DFT results

Q: What does DFT-r2SCAN give for Lu2RuSn2 [Pbam, No. 55]?
A: The calculated band gap is 0.00 eV.

Task: estimate the DFT-r2SCAN result for the (210) Ba2GaN surface [Pnma, No. 62].
Answer: work function 2.18 eV

Q: What does DFT-r2SCAN give for the (001) Ge2LaNi surface [Cmcm, No. 63] (no spin)?
A: The surface energy is 1.12 J/m2.

Task: estimate the DFT-r2SCAN result for MgNb2Ru3 [P-3m1, No. 164] (species: O2).
Answer: energy given off on taking up O2 10.07 eV per molecule and mass that the first step takes up as O2 3.1 %

Task: estimate the DFT-HSE06 result for Cs2Li2O4Ti [P-1, No. 2].
Answer: calculated least direct gap 5.70 eV and calculated band gap with spin-orbit coupling 5.58 eV

Q: What does DFT-r2SCAN give for Hf2Sn [Pnma, No. 62]?
A: The energy of formation is -0.36 eV/atom.

Q: What does DFT-r2SCAN give for the (013) S2Sc2Se surface [Fddd, No. 70]?
A: The surface energy is 0.52 J/m2.

Q: What does DFT-r2SCAN give for the (01-12) ordered Hg0.5Zn0.5O surface [R-3m, No. 166]?
A: The ionization energy is 5.34 eV.

Q: What does DFT-r2SCAN give for CLaMo2Si2 [P4/mmm, No. 123]?
A: The surface energy of the lowest termination of the easiest face at the C-rich limit is 0.71 J/m² and the work function of the lowest termination of the easiest face at the C-rich limit is 2.45 eV.

Q: What does r2SCAN+U give for Ca2O7V2 [C2/m, No. 12]?
A: The density is 3.02 g/cm³ and the energy above competing phases is -47 meV/atom.

Q: What does r2SCAN+rVV10 give for the (10-10) AlN3Zr4 surface [P63/mmc, No. 194]?
A: The surface energy is 2.06 J/m2.

Q: What does HSE06 with spin-orbit coupling give for Cu2HgSe2SiTe2 [C2, No. 5]?
A: The excess of the least direct gap over the band gap by HSE06 with spin-orbit coupling is 0.00 eV and the narrowing of HSE06's band gap by spin-orbit coupling is 0.11 eV.

Q: What does DFT-r2SCAN give for CuN12Sc24Zn12 [Amm2, No. 38] (no spin)?
A: The volume is 15.0 Å³/atom.

Task: estimate the r2SCAN+rVV10 result for Sc4AuGa3 [Pm].
Answer: volume 19.6 Å³/atom

Task: estimate the DFT-r2SCAN result for Ge3PV12 [Pmmm, No. 47] (remark: the magnetic order is undecided).
Answer: net moment 0.05 μB/atom

Q: What does DFT-r2SCAN give for CaO6Ru2 [P-31m, No. 162]?
A: The net moment is 0.00 μB/atom.

Q: What does DFT-r2SCAN give for Fe4Ti5V [P4/mmm, No. 123]?
A: The density is 6.42 g/cm³, the energy above competing phases is 12 meV/atom, the cohesive energy is 4.85 eV/atom and the states at Fermi level is 0.46 per eV per atom.

Q: What does DFT-r2SCAN give for Rh2Si2Zr [I4/mmm, No. 139]?
A: The density is 7.71 g/cm³, the energy above competing phases is -20 meV/atom, the cohesive energy is 6.23 eV/atom and the states at Fermi level is 0.35 per eV per atom.

Q: What does r2SCAN+rVV10 give for Ba2CuO2Cl2 [I4/mmm]?
A: The shear modulus is 34 GPa and the Young's modulus is 88 GPa.

Q: What does DFT-r2SCAN give for Co4FeNi7 [P4/mmm, No. 123]?
A: The energy of formation is -0.04 eV/atom.

Q: What does DFT-r2SCAN give for the (10-11) B3Ir2 surface [P63/mmc, No. 194]?
A: The surface energy is 1.93 J/m2.

Task: estimate the DFT-HSE06 result for AcNbO4 [I41/a].
Answer: energy of formation -3.26 eV/atom

Q: What does DFT-r2SCAN give for β-NaFeO2-type MgN2Si?
A: The energy of the cheapest swap of two unlike atoms is 3.18 eV.

Q: What does r2SCAN+rVV10, against HSE06's band edges give for a Ga atom occupying a Mg lattice site in zinc blende MgSe?
A: The defect's deepest level, from the nearer band edge is 1.22 eV and the Ga's donor level below the conduction-band bottom is 1.22 eV.